Crystal & Space group & Case & Theory & Remark & Result \\
\hline
BeAg₂GeO₄ & Pc & temperature: 300, bands: hse06, carriers: holes, doping: 19 & AMSET without the carriers' screening of phonons (r2SCAN's bands fitted to HSE06's, with spin-orbit coupling) & - & AMSET-calculated hole mobility μ_h at 300 K 1 cm²/Vs; hole drift mobility along the second-best axis at T = 300 K from AMSET 1 cm²/Vs; POP share of the total hole scattering rate at 300 K (pure crystal) 81 %; 1/τ_POP (holes, pure crystal, 300 K) 196.2 per ps; μ_h (p = 10¹⁹ cm⁻³, 300 K, AMSET) 1 cm²/Vs; p-type conductivity at p = 10¹⁹ cm⁻³ and 300 K (AMSET) 1 S/cm \\
CoFeSi & Pnma & - & r2SCAN & - & ratio of the two largest principal plasma energies (smaller/larger) 1; total solar absorptance of a smooth, flat surface 42 %; daylight transmittance at a film thickness of 10 nm 29 %; plasmonic quality factor −ε_1/ε_2 at 633 nm 0.06; reflectance at 633 nm 52 %; reflectance difference between polarizations at 633 nm 1 points \\
Fe5Co4Ge & C2/m & (31-2) surface & r2SCAN & - & surface formation energy 2.4 J/m2 \\
L12 Rh₃Ti & - & - & r2SCAN & - & modulus of rigidity 140 GPa; Young modulus 354 GPa \\
AlGaP₂ & P-4m2 & temperature: 300, grain: 2 & r2SCAN & - & lattice thermal conductivity κ_L in the c direction at 300 K from the phonon BTE with the r2SCAN functional 43.33 W/(m K) \\
VNbO₅ & P4/nmm & - & DD-r2SCANH with spin-orbit coupling & - & calculated VBM–CBM gap 3.7 eV \\
Ga₂Sr₃As₄ & C2/c & - & r2SCAN+rVV10 & - & κ_lat along the a axis at 300 K from the phonon Boltzmann equation in r2SCAN 1.83 W/(m K); lattice thermal conductivity along the b axis at 300 K (BTE, r2SCAN) 2.00 W/(m K); lattice thermal conductivity κ_L in the c direction at 300 K from the phonon BTE with the r2SCAN functional 1.57 W/(m K); cutoff MFP giving half of the total lattice thermal conductivity at 300 K by the BTE with the r2SCAN meta-GGA 31.7 nm; mean κ_lat at 300 K with no phonon–isotope scattering (r2SCAN phonon BTE) 1.80 W/(m K); four-phonon scattering fraction for heat-carrying modes at 300 K from the Boltzmann transport equation with r2SCAN 8.0 % \\
AgSbSe & Pnma & - & r2SCAN & - & density 5.79 g cm⁻³; formation energy ΔE_cp relative to the most competing phases 28 meV/atom; cohesive energy 2.78 eV/atom \\
Sc3Sn7 & Cmmm & - & r2SCAN, for the best-conducting or the mean polarisation & - & lowest plasmon energy for the electric field along the most conductive direction or averaged over directions 14.23 eV \\
TiTl₂O₃ & Pnma & - & G0W0 from r2SCAN, before the exciton & - & calculated G₀W₀ quasiparticle gap (excitonic effects neglected) 3.34 eV \\
Cu₂MgCe & P6₃/mmc & - & r2SCAN & - & density 6.13 g cm⁻³; formation energy ΔE_cp relative to the most competing phases 22 meV/atom; cohesive energy 3.48 eV/atom; DOS at E_F 1.03 per eV per atom \\
ferroelectric lithium tantalate & - & - & PBE0 & without LO-TO splitting & maximum zone-center phonon frequency (no LO-TO splitting) 935 cm⁻¹ \\